Simulation summary

Crystal & Case & Method & Remark & net growth per cycle (GPC) of Cu at 200 °C [atoms/nm²] & net growth per cycle (GPC) of Cu at 300 °C [atoms/nm²] & net growth per cycle (GPC) of Cu at 400 °C [atoms/nm²] \\
\hline
thermal ALD of Cu on Cu(111) from Cu(P(CH3)3)Cp, then O2, then H2 & doses: 10 Pa for 2 s then 100 Pa for 10 s then 100 Pa for 10 s, with 5 s purges & a mean-field microkinetic model on rev-vdW-DF2 (worse than guessing on published processes) & this model missed its lab check; the precursor already loosens a ligand as it lands; the model has no sink for the precursor's carbon, so any that stays limits growth; saturation is unsure, as dense layers rebuild the surface; self-limited growth & 3.2 & 3.2 & 4.4 \\